Calculated properties

At the r2SCAN+rVV10 level, Bi₂O₂(BO₃) in Cmc2₁ shows a current spin polarisation (positive for majority spin) of 0.00 %, a square root of the Fermi-surface average of v_F² of 3.06 10⁵ m/s, a smallest principal plasma frequency of 1.29 eV, an electron mean free path–resistivity product λρ_0 of 30.5 10⁻¹⁶ Ω m², a ρλ along the best axis of 15.3 10⁻¹⁶ Ω m² and a (ρλ)_max (worst axis) of 90.4 10⁻¹⁶ Ω m².
At the r2SCAN meta-GGA level, SrRhP in P2₁3 (wavelength: 633, thickness: 10) shows a CIELAB yellow-blue coordinate b* of 3, a chroma √(a*² + b*²) of 4, a solar absorption efficiency of a flat surface of 49 %, a luminous transmittance in daylight (10 nm film) of 28 %, a spectral bandwidth of optical hyperbolicity of 0.00 eV and a reflectivity difference ΔR between polarisations at λ = 633 nm of 0 points.
According to PBEsol+DMFT at 600 K, paramagnetic, with an assumed rate for phonons, CaFeO3 in Pnma (double counting: following, bands: pbesol, kelvin: 600) has a DMFT resistivity in the paramagnetic state at 600 K of 479 micro-ohm cm and a paramagnetic DMFT Seebeck coefficient at 600 K of -3 μV K⁻¹.
At the r2SCAN meta-GGA level, Li₄Sn₂H in Cmmm shows a net spin moment of 0.0 μ_B/atom.
At the r2SCAN+rVV10 level, Ga₄SiSb₂Te in I-42m shows a largest eigenvalue of κ_lat (r2SCAN, phonon BTE, T = 300 K) of 13.92 W m⁻¹ K⁻¹.
At the PBE0 level, CaY₂O₄ in Pnma shows a clamped-ion dielectric permittivity ε(∞) of 3.69, a frequency of the softest optical mode at the Brillouin-zone center of 60 cm-1 and a wavenumber of the highest vibrational mode at the Brillouin zone center with TO–LO splitting of 668 cm-1.
According to r2SCAN, with independent particles, Hf₆N₅ in C2/m has a 193 nm k value of the film of 1.23, a 193 nm refractive index (RI) of the film of 2.15 and a thickness giving an optical density (OD) of 3 at a wavelength of 193 nm of 85 nm.
At the r2SCAN meta-GGA level, Mn₂Ga₃ in P-3m1 shows a rigidity modulus of 51 GPa and a modulus of elasticity of 125 GPa.
At the r2SCAN meta-GGA level, Li₅SbO₅ in C2/c shows a formation energy from the elements of -2.0 eV atom⁻¹.
According to r2SCAN meta-GGA, CuZn₂AlSe₄ in I-42m has a density of 5.04 g/cm³, a signed distance to the hull of all other phases (positive above) of -1 meV atom⁻¹ and a cohesive energy E_c of 3.37 eV atom⁻¹.
At the r2SCAN+rVV10, with independent particles level, GdPb3 in Pm-3m shows a 365 nm k value of the film of 3.27 and a 365 nm refractive index (RI) of the film of 1.59.
According to r2SCAN meta-GGA, Al₂SiTe in I-42d (temperature: 600, carriers: electrons, doping: 19) has an AMSET input longitudinal modulus of 102 GPa.